We ran r2SCAN+U on MnP4O12 [P21] and found that its elastic constant (C44) is 22.3 GPa, its elastic constant (C55) is 27.8 GPa, its elastic constant (C66) is 35.9 GPa, its elastic constant (C15) is 15.0 GPa, its elastic constant (C25) is -2.7 GPa and its elastic constant (C35) is 11.4 GPa.
When SrMg2Zn9 [R-3m] is calculated with r2SCAN, the elastic constant (C11) is 121 GPa, the elastic constant (C12) is 47.1 GPa, the elastic constant (C13) is 36.7 GPa, the elastic constant (C33) is 150 GPa, the elastic constant (C44) is 37.7 GPa and the elastic constant (C14) is 10.6 GPa.
When (NH3OH)2TiF6·2H2O [P21/c] is calculated with r2SCAN+U+rVV10 shifted to the HSE06 gap, the refractive index at 589 nm (perpendicular to the bc plane) is 1.50, the refractive index at 589 nm (along b) is 1.52 and the refractive index at 589 nm (along c) is 1.55.
We ran r2SCAN+U on CdPu4O12 [C2/m] and found that its mean Bader basin volume (Cd) is 15.1 Å³, its mean Bader basin volume (Pu) is 15.3 Å³ and its mean Bader basin volume (O) is 16.0 Å³.
We ran r2SCAN on YAgO [Cmce] and found that its electrons per atom (filled shells, Ag 4d) is 9.8, its band centre from the Fermi level (filled shells, Ag 4d) is -5.01 eV, its electrons per atom (filled shells, Y 4d) is 1.4, its band centre from the Fermi level (filled shells, Y 4d) is -4.98 eV, its electrons per atom (filled shells, O 2p) is 4.9 and its band centre from the Fermi level (filled shells, O 2p) is -5.52 eV.
When UWC2 [Pnma] is calculated with r2SCAN, the states at the Fermi level per eV per atom of its element (U 6d) is 0.15, the states at the Fermi level per eV per atom of its element (U 5f) is 1.50, the states at the Fermi level per eV per atom of its element (W 5d) is 0.38 and the states at the Fermi level per eV per atom of its element (C 2p) is 0.085.
When Ba4AuZn2 [Cmcm] is calculated with r2SCAN, the formation energy is -0.29 eV/atom.
We ran r2SCAN on Cu3Au5 [P4/mmm] and found that its interband ε2 (0.5 eV) is 43, its interband ε2 (0.75 eV) is 20, its interband ε2 (1 eV) is 7.7, its interband ε2 (1.25 eV) is 3.9, its interband ε2 (1.5 eV) is 2.2 and its interband ε2 (2 eV) is 6.6.
We ran r2SCAN on GeV4Se8 [I-4m2] and found that its field gradient Vzz (Ge) is 0.33 ×10²¹ V/m², its field gradient's asymmetry (Ge) is 0.00, its quadrupole coupling size (Ge) is 1.58 MHz, its highest NQR line (Ge) is 0.263 MHz, its field gradient Vzz (V) is -2.84 ×10²¹ V/m² and its field gradient's asymmetry (V) is 0.74.
When Sc12Ni6Al [Im-3] is calculated with r2SCAN, the states at the Fermi level is 0.91 per eV per atom.
We ran r2SCAN on Ni3Cu [Pm-3m] and found that its formation energy is 0.05 eV/atom.
When SrCu2SbAs [P4/nmm] is calculated with r2SCAN, the mean interband ε2 from 800 to 2500 nm is 22.